Calculated properties

We ran r²SCAN+U on CrMg$_3$Li$_6$Ge$_2$O$_{12}$ (Pm, no. 6) and found that its shear modulus is 44 GPa and its Young modulus is 114 GPa.

When Be$_3$Cu$_2$Te$_4$ (P$\bar{4}$m2, no. 115) is calculated with HSE, the theoretical band gap E$_g$ is 1.59 eV.